Calculated properties

crystal; space group; case; theory; remark; result
Pb2STe; No. 166; -; PBEsol0; -; calculated lowest direct band-gap energy E_dir 1.413 eV
alpha-PbCsBr3; -; under an applied pressure of 1 GPa; HSE06; -; calculated band gap Eg 2.15 eV
SnCdMgGeO6; No. 146; -; r²SCAN; -; "unit-cell parameter a 5.247 Å; c-axis length 13.79 Å; density 6.424 g/cm3; ⟨dNN⟩ 1.969 Å"
AlGa2ScO6; No. 146; +3% (0001) biaxial strain; MACE-MPA-0 (machine-learned potential); -; "strain energy Es 22.48 meV per atom; avg. in-plane stress (+ = tension) 11.49 GPa"
Pt5La; No. 191; -0.8% strain applied along the [1-100] axis; PET-OMAD-S (machine-learned potential); -; "strain energy Es 0.579 meV per atom; uniaxial stress (+ tensile, − compressive) -1.337 GPa"
B20 RhGe; -; -; PBEsol; doubtful; average DOS within approximately ±0.2 eV of the Fermi level 0.213 states/eV per atom
PbCdSSe; R3m; +3% biaxial strain in the (11-20) plane; PBEsol; -; calculated band gap Eg 0.45 eV
SnZn2GeO6; No. 146; -; PBEsol; -; average electron effective mass 0.20 m_0
CdAg4V; No. 36; -; PBE; -; atomic volume 18.6 A^3/atom
AlNiZr; No. 189; (0001) in-plane biaxial strain of -4.5%, no out-of-plane cell relaxation; PET-MAD-S 1.6 (machine-learned potential); -; "strain energy Es 58.59 meV per atom; avg. in-plane stress (+ = tension) -13.89 GPa"
MoWN2; No. 194; -; PBEsol; -; "density 12.90 g/cm3; ⟨dNN⟩ 2.149 Å"
Ge3Si5; No. 8; -; PBEsol; -; atomic volume 21.0 A^3/atom
HfTiS4; P-3m1; +1% biaxial strain in the (0001) plane; rev-vdW-DF2; without LO-TO splitting; highest phonon wavenumber at q = 0 (without LO–TO splitting) 341 cm-1
Ga2SeS; -; 2D slab; LDA; doubtful; IP 6.21 eV
ZnAuLa2; No. 123; +2.4% (001) biaxial strain; r²SCAN; -; average DOS within approximately ±0.2 eV of the Fermi level 0.872 states/eV per atom
Al4P2AsSb; No. 8; -; LDA; doubtful; average electron effective mass 0.34 m_0